First-principles data

Task: estimate the PET-MAD-S 1.6 (machine-learned potential) result for ordered Al1.5Ga0.5O3 (space group R-3) (ordered, space group R-3, 29% unlike pairs).
Answer: energy relative to the R3 order -0.909 meV/atom